Simulation summary

Formula & Symmetry & Method & Computed band gap [eV] \\
\hline
Li2ClF & P4/mmm & DFT (LDA) & 6.18 \\